[r²SCAN] Zr2PtGe2(100) surface (P4/mbm), 6.5 Å film: E_vac − E_CBM = 3.49 eV
[r²SCAN] ordered CdS0.75Se0.25 (R3m), neutral Se vacancy (site 1 of 2), 48-atom cell: average outward movement of the atoms coordinating the defect site = -0.508 Å, maximum host-atom displacement = 0.535 Å
[r²SCAN] La5GaTe8 (I-4), Sr substituting for La (site 2 of 2), 1 in 10: unit-cell parameter a = 9.712 Å, lattice parameter c = 9.819 Å, average bond length at the dopant site (8 nearest neighbors) = 3.441 Å, change in average atomic volume = 0.778 %
[LDA] Zr5GeSb3 (P6_3/mcm), Si replacing Sb, 1 in 12: density of states within about 0.4 eV of the Fermi energy = 0.478 states/eV per atom
[LDA] Pb3Sn2SeTe4(100) surface (Imm2), 8.9 Å film: VBM depth below vacuum = 4.67 eV
[PBEsol] HfTaNb(100) surface (I4mm), 6.7 Å film: density of states within about 0.2 eV of the Fermi energy = 1.339 states/eV per atom
[PBEsol] TiZnIn2 (P4/mmm): elastic constant C33 = 166.9 GPa, elastic constant C44 = 56.78 GPa, Poisson's ratio (Voigt–Reuss–Hill average) = 0.253
[r2SCAN+SOC] Ba2AuSi(11-20) surface (R3m), 6.7 Å film (remark: doubtful: it includes the strain energy of another functional's geometry): surface energy per unit area = 0.54 J/m^2
[r²SCAN] Ta6NbN7 (Amm2), neutral N vacancy (site 4 of 4), 28-atom cell: density of states within about 0.4 eV of the Fermi energy = 0.199 states/eV per atom
[r²SCAN] ordered Ba0.5Sr0.125Ca0.375 (P4/mmm), Na replacing Sr, 1 in 4: unit-cell parameter a = 6.819 Å, lattice parameter c = 9.592 Å, average bond length at the dopant site (8 nearest neighbors) = 4.087 Å, change in average atomic volume = -0.635 %
[WC] Na2LiRhH6 (Fm-3m), neutral Na vacancy, 40-atom cell, from the pure elements: formation energy = 3.81 eV
[PBEsol] A15 triniobium aluminide (Pm-3n), Au replacing Nb, 1 in 24: substitution energy = -0.69 eV
[LDA] RhCo8S8 (I4/mmm), Mn replacing Co, 1 in 16: density of states within about 0.4 eV of the Fermi energy = 0.525 states/eV per atom, spin polarization ratio near the Fermi energy = -8.93 %, cell spin magnetic moment = 1.789 μ_B, maximum local spin moment = 2.293 μ_B
[PET-OMat-S (machine-learned potential)] V3Cr2Al2 (R-3m), neutral Al-on-vanadium antisite defect (next to 6 Al, 4 Cr and 4 V), 28-atom cell, from the pure elements: formation energy = -0.02 eV
[r²SCAN] Sc4GeTe4 (C2/m), (110) surface, 7.6 Å film: VBM depth below vacuum = 4.80 eV
[PBEsol] Ag2AlTeSe4 (P1), Ge replacing Al, 1 in 4: substitution energy = 1.02 eV
[r2SCAN+SOC] MgY2Rh (P4/mmm), neutral interstitial He atom, 32-atom cell, from the pure elements (remark: doubtful: it includes the strain energy of another functional's geometry): formation energy = 1.83 eV
[HSE06] Ba2AuP(11-20) surface (R3m), 9.1 Å film: mean nearest-neighbour distance = 2.979 Å, z_max − z_min of the slab's atomic positions = 6.701 Å, closest atom–atom distance = 2.851 Å
[BEEF-vdW] NiAl3 (Pnma), (001) surface, 7.2 Å film: E_vac − EF = 4.29 eV
[HSE06] Ca2Pt2Pd2P3 (I-4m2), neutral Pd-on-P antisite defect (4-fold site), 36-atom cell, from the pure elements (remark: doubtful: it includes the strain energy of another functional's geometry): formation energy = 3.12 eV
[HSE06] Nb2Ir2GaSb (I-42d): cell volume per atom = 18.7 Å3/atom
[r²SCAN] cubic Laves phase TaCr2, Pb replacing Cr, 1 in 16: density of states within about 0.4 eV of the Fermi energy = 0.834 states/eV per atom
[PBEsol+D3(BJ)] In2Ga3P2Sb3(010) surface (Cm), 4.2 Å film: VBM depth below vacuum = 5.00 eV
[PBEsol] Pd2Cu7 (P-31m): lowest zone-centre optic mode frequency (negative when imaginary) = 92.97 cm⁻¹
[PBEsol] Hf4GaSnN2(11-20) surface (P-6m2), 4.8 Å film: density of states within about 0.2 eV of the Fermi energy = 0.619 states/eV per atom
[HSE06+D3(BJ)] Zn2In2S5 (R3m), Se substituting for S (next to 1 Zn), 1 in 20: calculated widest band gap in the vicinity of the Fermi level = 0.932 eV, calculated HOMO-LUMO energy gap ΔEHL = 0.932 eV [observed: undoped Zn2In2S5 (IIIa, R3m): band gap = 2.62 eV (300 K, direct, E perpendicular to c, reflection)]
[r²SCAN] Ta3W4Cr (P4/mmm), Mo replacing Cr, 1 in 4: unit-cell parameter a = 3.182 Å, lattice parameter c = 12.77 Å, average bond length at the dopant site (8 nearest neighbors) = 2.710 Å, change in average atomic volume = 0.793 %
[r2SCAN+D3(BJ)] ordered In0.5Ga0.5Se (C2/m), atomically thin sheet, 1 layer: VBM depth below vacuum = 6.04 eV
[r²SCAN] GeSi3C3Sn (P3m1), P replacing Si (site 2 of 6), 16.7% P: density of states within about 0.4 eV of the Fermi energy = 0.133 states/eV per atom
[HSE06] Sr2MgBi2(110) surface (Cmc2_1), 18.8 Å film: surface energy per unit area = 0.73 J/m^2
[WC] Sr2NiCu3Si2(11-20) surface (P3m1), 10.2 Å film (remark: doubtful: it includes the strain energy of another functional's geometry): surface energy per unit area = 1.39 J/m^2
[MACE-MPA-0 (machine-learned potential)] WSnS3Se (Imm2) (remark: without LO-TO splitting): ω_max(Γ) = 362 cm⁻¹